Simulation summary

crystal & system & method & remark & ΔZPE‡ [eV] \\
\hline
otherwise clean Ge(001)-(2×1) surface & reaction SiHCl2* → SiHCl* + Cl* (decomposition of an adsorbed fragment; the group's Cl moves to a surface Ge atom that is three or more bonds from its site, and its Si atom bonds to a surface Ge atom that is two bonds from its site) at the two atoms of one dimer (Ge-SiHCl2 and Ge-H), surface cell area 2.56 nm² & r²SCAN+rVV10 & the reference surface relaxed to a lower form & -0.04 \\